compound; space group; case; theory; remark; substitution energy E_sub [eV]
tetragonal LiAgIn2Te4; I-4, tetragonal; Cd-for-Li substitution (Cd_Li), 1 in 4; PBE+D3; doubtful: it includes the strain energy of another functional's geometry; 1.8
hexagonal ordered HfTa1.5Nb0.5N3; P-6m2, hexagonal; Ti-for-Nb substitution (Ti_Nb), 1 in 4; PBEsol; -; -1.0
orthorhombic Na4SeSO8; F222, orthorhombic; F-for-O substitution (F_O) (4-fold site), 1 in 16; LDA; doubtful: it includes the strain energy of another functional's geometry; -0.9
CuPt-ordered GaAs0.5Sb0.5; -; P-for-As substitution (P_As), 1 in 7; MACE-MPA-0 (machine-learned potential); -; 0.0
Ba2ZrTiO6; Fm-3m; Cl substituting for O, 1 in 24; vdW-DF2; doubtful: it includes the strain energy of another functional's geometry; 3.7
Ga2AlPAs2; P3m1; Se substituting for As (next to 4 Ga), 1 in 8; PBEsol; doubtful: it includes the strain energy of another functional's geometry; 0.3
triclinic GeSi5; P-1, triclinic; Sb-for-Ge substitution (Sb_Ge), 1 in 4; SCAN; doubtful: it includes the strain energy of another functional's geometry; 1.1
tetragonal Sc2PCl3; P4/mmm, tetragonal; Pb-for-Sc substitution (Pb_Sc), 1 in 8; PBEsol; -; 4.4
Mg3SSe2; Imm2; Al substituting for Mg (next to 1 S and 3 Se), 1 in 15; PET-OMat-S (machine-learned potential); -; 1.6
trigonal ordered GaTe0.25Se0.5S0.25; P3m1, trigonal; P-for-Se substitution (P_Se) (site 1 of 2), 1 in 8; r2SCAN+D3(BJ); -; 1.5
monoclinic ordered In0.25Ga0.75P0.25As0.75; Pm, monoclinic; Te-for-As substitution (Te_As) (next to 2 Ga and 2 In), 1 in 12; MACE-MPA-0 (machine-learned potential); -; 0.1
triclinic GaAlO3; P-1, triclinic; Cd-for-Al substitution (Cd_Al), 1 in 6; PBE+D3(BJ); doubtful: it includes the strain energy of another functional's geometry; 6.9